Simulation summary

crystal  symmetry  theory  ΔEf [eV atom⁻¹]
MnZr₂B₆  Pbam  r2SCAN meta-GGA  -0.81
La3Ag3Al2  Pm  r2SCAN meta-GGA  -0.38
NiNb₃Si₂  P2₁/m  r2SCAN meta-GGA  -0.69
Ba2RuO6  Cm  r2SCAN meta-GGA  -1.88